Calculated properties

Sr₂Bi₄Ti₅O₁₈ in #1 by r2SCAN → energy above the hull (EAH) 3 meV atom⁻¹, cohesive energy of the solid 5.70 eV/atom, theoretical density 6.94 g cm⁻³, ΔHf (incl. SOC) -2.622 eV/atom
Ba₃SbAs in #14 by r2SCAN+rVV10 → As 4s orbital occupancy per atom 1.8, centre of gravity of the occupied As 4s states with respect to the top of the valence band -8.84 eV, As 4p orbital occupancy per atom 5.0, centre of gravity of the occupied As 4p states with respect to the top of the valence band -0.89 eV
LiBiCu₂F₈ in #97 by r2SCAN → electron DOS mass mde 22 m0, effective density of states in the conduction band at 300 K 2.6e+21 cm^-3, energy of the next same-spin conduction band above the lowest conduction band 0.00 eV, hole eff. mass 31 m0, valence band DOS mass 16 m0, Nv at 300 K 1.6e+21 cm^-3
Sr₃Rh₂O₆ in #167 by r2SCAN → conduction-band effective mass parallel to the ab plane 7.1 m0, electron effective mass me* along the c direction 1.1 m0